{"compound": "adsorbate-free Pd(111)", "system": "surface Pd atom (bonded to 9 Pd, and to C of the adsorbate; 0.1 Å above the adsorbate-free surface's top heavy atom; one of 2 alike) beside intact adsorbed Mo(CO)6, coverage 0.95 per nm²", "method": "r2SCAN+rVV10", "remark": "at best metastable, as a reacted form is lower", "minimum bond distance r_min(Pd–Pd) [Å]": 2.71, "longest Pd–Pd bond length [Å]": 2.92, "Pd–C(ads) bond length [Å]": 2.01}